First-principles data

r²SCAN+D3(BJ) predicts that C₁₆H₈Br₈GaS₄Se₈ (space group C2/c, no. 15) (-1% uniaxial strain along [001]) has a maximum distance from C to its first-shell neighbors of 1.358 Å. MACE-MPA-0 (machine-learned potential) gives intermetallic Ta₂Ag (space group Fmmm, no. 69) a Voigt–Reuss–Hill shear modulus of 57.34 GPa, a Young's modulus (Voigt–Reuss–Hill average) of 154.2 GPa, a νH of 0.344, a polycrystalline P-wave velocity of 4.106 km s⁻¹, an isotropic aggregate VS of 2.000 km s⁻¹ and a ΘD (elastic) of 254.6 K. vdW-DF predicts that Sr2AgO2I (space group R-3m) has a bulk elastic modulus of 44 GPa. HSE06 gives Ta2Nb3 (space group I4/mmm) (remark: without LO-TO splitting) an ω_max(Γ) of 202 cm^-1. SevenNet-l3i5 (machine-learned potential) gives Cd₆S₂SeTe₃ (space group P3m1, no. 156) (+2% uniaxial strain along [0001]) an energy relative to the unstrained structure of 2.066 meV per atom and a uniaxial normal stress (compression negative) of 1.060 GPa. HSE06+D3 predicts that CF₅NS₂ (space group P-1, no. 2) has a calculated electronic band gap of 4.8 eV. rVV10 predicts that C₅H₉NO₆S (space group P-1, no. 2) (-1.5% uniaxial strain along [001]) (remark: doubtful) has a hole effective mass (harmonic mean over directions) of 4.850 m_e. r²SCAN gives Zr₃Te₂Se (space group R32, no. 155) a calculated electronic band gap of 0.0 eV.